{"formula": "HfPdCu4", "sg": "F-43m", "xc": "r²SCAN", "formation energy [eV per atom]": -0.3}
{"formula": "ordered Ge0.8Si0.2", "sg": "C2/m", "xc": "PBEsol", "formation energy [eV per atom]": 0.0}
{"formula": "Zr6Ga2Al", "sg": "P-62m", "xc": "PBEsol", "atomic volume [Å3/atom]": 20}
{"formula": "KLaAg2I6", "sg": "R3", "xc": "r²SCANh", "computed smallest direct gap [eV]": 2.957}
{"formula": "Mg7Se2Te5", "sg": "R3m", "case": "sheared by +5.4% between the [11-20] and [0001] axes", "xc": "PET-OMAD-S (machine-learned potential)", "strain energy [meV/atom]": 2.835, "shear stress component [GPa]": 0.547}
{"formula": "SnZrS2Te2", "sg": "Cm", "xc": "HSE06+D3(BJ)", "DOS within ~0.2 eV of E_F [states/eV per atom]": 0.157, "shear modulus (VRH average) [GPa]": 20.69, "Hill Young's modulus E_H [GPa]": 51.92, "ν (Hill average)": 0.255}
{"formula": "ordered AgAlS0.5Te1.5", "sg": "C2", "xc": "HSE06", "atomic volume [Å3/atom]": 28}
{"formula": "Ag2HgGeSe2Te2", "sg": "Fmm2", "case": "-1.5% uniaxial strain parallel to [100]", "xc": "HSE06", "computed bandgap [eV]": 0.3}